First-principles data

wurtzite GaN (P6₃mc), In substituting for Ga; HSE (remark: shallow levels aren't counted); only stable charge: 0 e